Within optB88-vdW//r2SCAN+rVV10, the reaction Si2Cl6 → Si(SiCl3)Cl2* + Cl* at a full inhibitor layer of aniline (bound by aniline → C6H6N* + ½ H2; 2.0 per nm²) on bare W(110) slab (1.48 nm² supercell) (remark: not checked against measurements; from a constrained structure, not a true saddle; other bonds change too) is found to have an E_TS relative to the separated reactants of -2.03 eV, a transition-state energy relative to the adsorbed state of 0.13 eV and a transition-state destabilization by the inhibitor (positive if raised), inhibited minus uninhibited surface at their respective best sites of -1.46 eV.

The reaction H2 → H* + H* (on the surface's metal atoms) on bare tetragonal W2N(001), of the β-Mo2N type (1.46 nm² supercell) was studied in RPBE//r2SCAN+rVV10 (remark: r2SCAN+rVV10 missed its lab check on barriers; its electronic state is in doubt; the slab has a lower form), where its E_TS relative to the separated reactants equals -0.37 eV.

The reaction SiMe2(NMe2)2 → SiMe2(NMe2)* + NMe2* (SiMe2(NMe2)2 = bis(dimethylamino)dimethylsilane) on hydroxylated monoclinic ZrO2 (-111) surface with a bridging OH density of 4.5 nm⁻² (1.33 nm² supercell) was studied in rev-vdW-DF2//r2SCAN+rVV10 (remark: r2SCAN+rVV10 missed its lab check on barriers; a lower path may exist), where its E_TS relative to the separated reactants equals 0.39 eV.

Within rev-vdW-DF2//r2SCAN+rVV10, the reaction SiCl3CH3(g) → SiCl2CH3* + Cl* (dissociative adsorption) at two neighbouring atoms of a step's edge (bare C and bare C) on otherwise H-terminated 4H-SiC(0001) with bilayer steps (2.62 nm² surface cell) (remark: r2SCAN+rVV10 missed its lab check on barriers; a spin crossing wasn't calculated; the saddle may be that of another motion) is found to have an E_TS relative to separated reactants of 0.69 eV and a barrier for the reverse reaction of 1.96 eV.

The reaction O-H* + Hf(NMe2)4 → O-Hf(NMe2)3* + HNMe2 (Hf(NMe2)4 = tetrakis(dimethylamido)hafnium) at a full inhibitor layer of dichlorodimethylsilane (bound by SiMe2Cl2 + H* → SiC2H6Cl* + HCl; 2.8 per nm²), less one molecule per cell, on amorphous SiO2 surface bearing 4.1 OH groups per nm² (1.45 nm² supercell) was studied in ωB97M-V//r2SCAN+rVV10 (remark: not checked against measurements; from a constrained structure, not a true saddle; one patch of a glass that a learned potential made; the slab has a lower form), where its E_TS relative to the separated reactants equals -0.82 eV and its transition-state energy relative to the adsorbed state equals 0.09 eV.

The reaction [C2H3O2]* + HfCp2Me2 → Me* + [C2H3O2]Hf(C5H5)2Me (HfCp2Me2 = bis(cyclopentadienyl)dimethylhafnium) at a full inhibitor layer of acetic acid (bound by AcOH + NH2* → C2H3O2* + NH3; 4.3 per nm²), less one molecule per cell, on amorphous Si3N4 with 4.3 NH2 and 4.3 NH per nm² (1.16 nm² cell) was studied in rev-vdW-DF2//r2SCAN+rVV10 (remark: not checked against measurements; its edge-sharing tetrahedra may be unusually reactive; one patch of a glass that a learned potential made; the slab has a lower form), where its E_TS relative to the separated reactants equals 1.26 eV, its transition-state energy relative to the adsorbed state equals 2.06 eV, its E(adsorbed products) − E(separated reactants) equals -1.49 eV and its reaction energy to the fully separated products, referenced to the separated reactants equals -0.86 eV.

The reaction C5H7O2* + H2O → Hacac + OH* at a full inhibitor layer of acetylacetone (enol) (bound by Hacac → C5H7O2* + ½ H2; 3.3 per nm²) on bare Mo(110) slab (1.54 nm² supercell) was studied in RPBE//r2SCAN+rVV10 (remark: r2SCAN+rVV10 missed its lab check on layers' densities and losses; a higher saddle may lie on the way; the reference surface relaxed to a lower form), where its E_TS relative to the separated reactants equals 1.27 eV.

The reaction RuCp2 → C10H9Ru* + H* (by C-H scission; RuCp2 = bis(cyclopentadienyl)ruthenium) at a full inhibitor layer of acetic acid (bound by AcOH → C2H3O2* + ½ H2; 7.6 per nm²) on bare Ru(0001) (1.57 nm² cell) was studied in rev-vdW-DF2//r2SCAN+rVV10 (remark: not checked against measurements; from a constrained structure, not a true saddle; the inhibitors move aside, over an unknown barrier), where its E_TS relative to the separated reactants equals 6.24 eV, its transition-state energy relative to the adsorbed state equals 6.56 eV and its transition-state destabilization by the inhibitor (positive if raised), inhibited minus uninhibited surface at their respective best sites equals 7.96 eV.